Computed values

We ran r2SCAN on a (100) slab of orthorhombic ScNiSn (space group Pnma) (non-spin-polarized) and found that its surface energy is 1.43 J/m2.

When spinel zinc indate (gap: HSE06, wavelength: 589, thickness: 500) is calculated with r²SCAN with independent particles and HSE06's gap, at long wavelengths, the zero-frequency IPA refractive index n(0) is 1.951 and the static birefringence Δn (IPA) is 0.000.

We ran r2SCAN on tetragonal SrPd2P2 (space group I4/mmm) and found that its ρ is 6.82 g/cc, its energy relative to competing phases is 6 meV atom⁻¹, its cohesive energy is 4.26 eV per atom and its density of states at the Fermi energy is 0.36 per eV per atom.

When a (11-23) slab of rhombohedral GeAs3S6 (space group R3) is calculated with r²SCAN+rVV10, the surface energy is 0.24 J/m2.